DFT results

Formula	Symmetry	Theory	Second-order elastic constant C11 [GPa]	Second-order elastic constant C12 [GPa]	Second-order elastic constant C13 [GPa]	Second-order elastic constant C33 [GPa]	Second-order elastic constant C44 [GPa]	Second-order elastic constant C66 [GPa]
Y5Ir2In	No. 140	r²SCAN	96.7	64.1	48.8	80.2	29.8	28.5
Zr3Ni	No. 123	r²SCAN	194	66.8	89.1	148	52.9	31.2